Compound & Symmetry & Theory & Result \\
\hline
alpha-SnF2 & C2/c & DFT-HSE06 & calculated lowest direct bandgap 3.94 eV; calculated energy gap including spin-orbit interaction 3.92 eV; calculated direct band gap with SOC 3.92 eV \\
CeMnO$_{6}$Pb$_{2}$ & C2/m, No. 12 & DFT-HSE06 & calculated lowest direct bandgap 2.58 eV; calculated energy gap including spin-orbit interaction 2.49 eV \\
GeI$_{4}$Mn & C2/m, No. 12 & r2SCAN+U+rVV10 & calculated lowest direct bandgap 2.51 eV; calculated energy gap including spin-orbit interaction 2.39 eV \\
C$_{13}$H$_{9}$ClOS & P2$_{1}$, No. 4 & DFT-HSE06 & calculated lowest direct bandgap 3.25 eV; calculated energy gap including spin-orbit interaction 2.88 eV \\
RbZn(HSeO3)2Cl & P2/c & DFT-HSE06 & calculated lowest direct bandgap 6.08 eV; calculated energy gap including spin-orbit interaction 5.89 eV \\
K$_{2}$O$_{12}$SiTe$_{3}$ & R$\bar{3}$m, No. 166 & DFT-HSE06 & calculated lowest direct bandgap 3.01 eV; calculated energy gap including spin-orbit interaction 2.88 eV; calculated direct band gap with SOC 3.02 eV \\
Br$_{6}$KTcTl & P$\bar{3}$1c, No. 163 & DFT-HSE06 & calculated lowest direct bandgap 2.28 eV \\
MgS$_{3}$Zn$_{2}$ & Imm2, No. 44 & GW (G₀W₀@r2SCAN) & calculated lowest direct bandgap 4.23 eV; quasiparticle residue at the top of the valence band 0.78; quasiparticle weight at the conduction band minimum 0.82; calculated energy gap including spin-orbit interaction 4.21 eV; calculated direct band gap with SOC 4.21 eV \\
FrCmCl$_{4}$ & P$\bar{1}$, No. 2 & r2SCAN+rVV10 & calculated lowest direct bandgap 4.14 eV; calculated energy gap including spin-orbit interaction 3.66 eV \\
hauerite (manganese disulfide) & Pa$\bar{3}$, No. 205 & DFT-HSE06 & calculated lowest direct bandgap 2.40 eV \\
Al$_{4}$O$_{7}$Sn & Pmn2$_{1}$, No. 31 & GW (G₀W₀@r2SCAN) & calculated lowest direct bandgap 6.55 eV; quasiparticle residue at the top of the valence band 0.80; quasiparticle weight at the conduction band minimum 0.84; calculated energy gap including spin-orbit interaction 6.10 eV; calculated direct band gap with SOC 6.54 eV \\
CdHg$_{2}$MgTe$_{4}$ & I$\bar{4}$2m, No. 121 & DFT-HSE06 & calculated lowest direct bandgap 1.11 eV; calculated energy gap including spin-orbit interaction 0.82 eV; calculated direct band gap with SOC 0.82 eV \\